DFT results

According to DFT (LDA), a sheet of Janus PtSSe (P3m1) (3 layers) (remark: doubtful) has a work function of 5.73 eV. At the vdW-DF-cx level, the (010) surface of Fe5CoNi2 (Cmm2) (5.8 Å film) (remark: doubtful: it includes the strain energy of another functional's geometry) shows a γ_surf of 3.00 J m⁻². At the DFT (r2SCAN) level, the BeCo₂Ti (110) surface (Fm-3m, #225) (5.9 Å film) shows a work function of 4.50 eV. According to DFT-PBEsol, S₃SiZn (Cc, #9) has a cell volume per atom of 20.3 Å3/atom.